Computed values

Calculations on the Ni_Cu + C_i defect complex in Cu in #225 (108 atoms in the defect-free supercell) with PBEsol on rescaled r²SCAN geometries (remark: not checked against measurements) yield a binding energy (of the most stable configuration found, positive if they attract) of 0.508 eV.
With r²SCAN+rVV10, we obtain for one N atom on a free-standing graphene sheet with a double-vacancy defect (remark: barely checked against measurements) a binding energy (at its deepest site, against the free atom, positive if bound) of 7.19 eV, an energy relative to ½ N2 (at its deepest site) of -2.41 eV and an energy relative to an adatom on the pristine sheet (at its deepest site) of -6.73 eV.